First-principles data

BiCaO2Cl in P21/m, #11, gap: G0W0, wavelength: 589, thickness: 500 by an independent-particle absorption spectrum with spin-orbit coupling (r2SCAN, with G0W0's shift) -> calculated height of the onset of absorption above the band gap with spin-orbit coupling 0.32 eV, refractive index at 589 nm with spin-orbit coupling 1.96, birefringence at 589 nm with spin-orbit coupling 0.119
Pb7ZnTi8O24 in Pm-3m, gap: HSE06, wavelength: 589, thickness: 500 by an independent-particle absorption spectrum with spin-orbit coupling (r2SCAN, with HSE06's shift) -> calculated height of the onset of absorption above the band gap with spin-orbit coupling 0.65 eV, refractive index at 589 nm with spin-orbit coupling 2.83, birefringence at 589 nm with spin-orbit coupling 0.000